Calculated properties

At the r2SCAN level, MnAu9Ag2 (P4/mmm) (remark: not the ground state) shows a lattice parameter a of 4.127 Å and a length of lattice vector c of 12.19 Å.